Calculated properties

Measurements on NiMoO4 (C2/m) find a formation enthalpy of -251.3 kcal/mol (298 K). Calculations on α-nickel molybdate with vdW-DF2 (remark: doubtful: it includes the strain energy of another functional's geometry) yield an enthalpy of formation of -1.83 eV atom⁻¹.
Calculations on the (100) facet of tetragonal Zr4TiIn3 (No. 139) (8.7 Å film) with r²SCAN yield a surface energy of 1.48 J/m2.
Measurements on undoped BP (zinc blende, F-43m) find a band gap of 2.0 eV. Calculations on a bromine-for-phosphorus substitution in cubic boron phosphide (1 in 27) with TPSS (remark: doubtful: the moment doesn't fit the electron count, so bands are partly filled on this k-mesh) yield a calculated largest energy gap near the Fermi level of 0.616 eV and a calculated energy gap between occupied and unoccupied states of 0.000 eV.
With LDA, we obtain for triclinic Ir2AlInO8 (No. 2) (remark: doubtful: it includes the strain energy of another functional's geometry) an enthalpy of formation of -1.74 eV atom⁻¹.